crystal  case  functional  remark  oxygen-17 quadrupolar coupling C_Q [MHz]
amorphous InGaZnO4 with a low mass density of 5.53 g cm⁻³  O atom (bonded to 1 In, 1 Ga and 1 Zn; 2.71 Å from the defect) at an O vacancy holding one H (charge +1; as H on metal; the missing O was bonded to 1 In, 1 Ga and 2 Zn; nearest metals Ga at 1.9 Å, Zn at 2.0 Å, In at 2.3 Å, Zn at 2.6 Å and Ga at 3.5 Å)  HSE06 on r2SCAN geometries  such values missed their lab check; a learned potential made the glass  6.07